Simulation summary

- FrMgP (P4/nmm): r2SCAN+rVV10 shifted to the HSE06 gap refractive index at 589 nm (across c) 3.02, refractive index at 589 nm (along c) 2.90
- BaAgF6 (P-1): r²SCAN electrons per atom (filled shells, Ag 4d) 8.6, band centre from the valence band top (filled shells, Ag 4d) -4.84 eV, electrons per atom (filled shells, Ba 5p) 6.0, band centre from the valence band top (filled shells, Ba 5p) -9.31 eV, electrons per atom (filled shells, F 2p) 5.6, band centre from the valence band top (filled shells, F 2p) -2.42 eV
- Ca2CoH5 (I4mm): r²SCAN volume 10.7 Å³ per atom
- NaLaCoWO6 (P21): r2SCAN+U mean Bader basin volume (Na) 8.4 Å³, mean Bader basin volume (La) 17.1 Å³, mean Bader basin volume (Co) 9.0 Å³, mean Bader basin volume (W) 8.6 Å³, mean Bader basin volume (O) 13.0 Å³